Q: What does r2SCAN-D4//ωB97X-D3(BJ) give for the gas-phase electron-impact dissociative ionization e + WH₂F₃ → WH₂F₂⁺ + F + 2e (remark: not checked against measurements)?
A: The thermochemical threshold at 0 K is 13.15 eV.

Task: estimate the ωB97M-V//ωB97X-D3(BJ) result for e + AuI → Au+ + I- + e (ion-pair production, gas phase) (remark: not checked against measurements; includes a large, rough spin-orbit shift).
Answer: thermochemical threshold at 0 K 8.22 eV

Q: What does r2SCAN-D4//ωB97X-D3(BJ) give for the gas-phase dissociative ionization e⁻ + SiCl4(NHMe2) → SiCl3(NHMe2)⁺ + Cl + 2 e⁻ (remark: not checked against measurements)?
A: The thermochemical threshold at 0 K is 9.19 eV.

Q: What does ωB97M-V//ωB97X-D3(BJ) give for the gas-phase ion-pair formation e⁻ + SiH2(OMe) → SiH2⁻ + OCH3⁺ (rearranged) + e⁻ (remark: not checked against measurements)?
A: The thermochemical threshold at 0 K is 9.75 eV.

Q: What does r2SCAN-D4//ωB97X-D3(BJ) give for the gas-phase dissociative ionization e⁻ + Si(NHMe) → Si⁺ + NHMe + 2 e⁻ (remark: not checked against measurements)?
A: The thermochemical threshold at 0 K is 12.34 eV.

Task: estimate the r2SCAN-D4//ωB97X-D3(BJ) result for the gas-phase dissociative electron attachment e⁻ + HfCp(OMe)2 → HfCp(OMe) + OCH3⁻ (remark: not checked against measurements).
Answer: thermochemical threshold at 0 K 3.65 eV

Q: What does PBE0-D3(BJ)//ωB97X-D3(BJ) give for electron-impact ion-pair formation from gas-phase CrOF₂ giving CrOF⁺ and F⁻ (remark: not checked against measurements)?
A: The thermochemical threshold at 0 K is 11.01 eV.

Q: What does ωB97M-V//ωB97X-D3(BJ) give for the TaCl₄(PH₃) + Cl⁺ + 2e⁻ channel in the electron ionization of gas-phase TaCl₅(PH₃) (remark: not checked against measurements)?
A: The thermochemical threshold at 0 K is 16.53 eV.

Task: estimate the PBE0-D3(BJ)//ωB97X-D3(BJ) result for the gas-phase dissociative electron attachment e⁻ + GaH(OtBu) → Ga(OtBu) + H⁻ (remark: not checked against measurements).
Answer: thermochemical threshold at 0 K 0.47 eV

Q: What does ωB97M-V//ωB97X-D3(BJ) give for the gas-phase electron-impact dissociative ionization e + BF(NH₃) → B(NH₃)⁺ + F + 2e (remark: not checked against measurements)?
A: The thermochemical threshold at 0 K is 13.16 eV.

Q: What does r2SCAN-D4//ωB97X-D3(BJ) give for e + BiO → Bi+ + O- + e (ion-pair production, gas phase) (remark: not checked against measurements; an atom's spin-orbit lowering may be too small)?
A: The thermochemical threshold at 0 K is 9.67 eV.

Q: What does B2GP-PLYP-D3(BJ)//ωB97X-D3(BJ) give for the electron-attachment-induced cleavage of vapor-phase SiCl(OH) into neutral Si(OH) and the atomic chlorine anion (remark: not checked against measurements)?
A: The thermochemical threshold at 0 K is 1.07 eV.